1. cubic K3CoF6 (Fm-3m): r2SCAN ε_∞ 2.17, frequency of the lowest-lying optic mode at the zone centre -79 cm-1, highest optical phonon frequency for q → 0 including the nonanalytic term 633 cm-1
2. trigonal Cs2HfF6 (P-3m1): r2SCAN ε_∞ 2.28
3. cubic NaTaF6 (Fm-3m): r2SCAN ε_∞ 1.80, frequency of the lowest-lying optic mode at the zone centre -13 cm-1, highest optical phonon frequency for q → 0 including the nonanalytic term 705 cm-1
4. Sr2ScSbO6 (Fm-3m): r2SCAN ε_∞ 3.87, frequency of the lowest-lying optic mode at the zone centre -138 cm-1, highest optical phonon frequency for q → 0 including the nonanalytic term 824 cm-1
5. Ba2BiBr (R-3m): r2SCAN ε_∞ 6.66
6. MgZrF6 (Fm-3m): r2SCAN ε_∞ 1.96, frequency of the lowest-lying optic mode at the zone centre -18 cm-1, highest optical phonon frequency for q → 0 including the nonanalytic term 665 cm-1
7. cubic K3BiF6 (Fm-3m): r2SCAN ε_∞ 2.06, frequency of the lowest-lying optic mode at the zone centre -111 cm-1, highest optical phonon frequency for q → 0 including the nonanalytic term 490 cm-1
8. trirutile-type Li2GeF6: r2SCAN ε_∞ 2.07
9. Ca2BiCl (R-3m): r2SCAN ε_∞ 6.64
10. tetragonal Tl2HgSnSe4 (I-42m): r2SCAN ε_∞ 9.27
11. tetragonal CuBe2GaTe4 (I-42m): HSE06 ε_∞ 7.97, frequency of the lowest-lying optic mode at the zone centre 78 cm-1, highest optical phonon frequency for q → 0 including the nonanalytic term 488 cm-1
12. cubic Cd3BeTe4 (P-43m): r2SCAN ε_∞ 7.43